LaO$_5$ScSn (Pbam)
functional: r2SCAN+rVV10
ΔH$_f$: -3.15 eV per atom

Fe$_5$S$_8$ (P4$_3$32)
functional: r2SCAN+rVV10
mass density: 3.81 g/cm3
E$_{hull}$ (compound itself excluded from the hull): 134 meV per atom
atomization energy per atom: 4.21 eV per atom
electronic density of states at the Fermi level N(E$_F$): 0.36 per eV per atom

C$_2$Cs$_2$I$_2$K$_2$Pt (C2/m)
functional: HSE06
calculated VBM–CBM gap: 1.72 eV

B$_2$MgO$_6$Zr (P312)
functional: AFQMC on cohesion (with the RPA's size correction)
auxiliary-field QMC cohesive energy E$_{coh}$: 6.67 eV per atom
correlation fraction of the cohesive energy (E$_{coh}$^corr/E$_{coh}$): 28 %